Compound	Symmetry	Theory	RPBE E_ads(N2, molecular) [eV]
GaNbTi3Ge7(130) surface	C2, #5	RPBE	-0.48